Computed values

Task: estimate the r2SCAN+rVV10 result for bis(ethylcyclopentadienyl)ruthenium adsorbed on a full inhibitor layer of 1-octanethiol (bound by OctSH → C8H17S* + ½ H2; 5.7 per nm²), less one molecule per cell, on clean Ru(0001) surface (in-plane cell area 1.57 nm²) (remark: the reference layer relaxed to a lower form).
Answer: shortest intermolecular H···H contact (molecule to inhibitor) 2.22 angstrom, precursor Ru height above the top non-hydrogen atom of the undisturbed layer 3.5 angstrom and Q_Bader(adsorbate) 0.01 e

Q: What does r2SCAN+rVV10 give for tetrakis(dimethylamido)hafnium adsorbed on a full inhibitor layer of 1-octanethiol (bound by OctSH → C8H17S* + ½ H2; 6.1 per nm²) on clean W(110) surface (in-plane cell area 1.48 nm²)?
A: The shortest intermolecular H···H contact (molecule to inhibitor) is 2.20 angstrom, the precursor Hf height above the top non-hydrogen atom of the undisturbed layer is 4.1 angstrom and the Q_Bader(adsorbate) is 0.01 e.